When CsH4KRb2 (Cmmm) is calculated with OFR2, the mean atomic volume is 26 Å3/atom.
We ran PBEsol on Ag2GaGeSr (I4mm) and found that its K_0 is 69 GPa.
We ran r²SCAN on AgBa2LuO4 (P4/mmm) (remark: without LO-TO splitting) and found that its highest Γ-point phonon frequency is 636 1/cm.
When AsLiSr (P4/nmm) is calculated with HSE06 (remark: without LO-TO splitting), the highest Γ-point phonon frequency is 393 1/cm.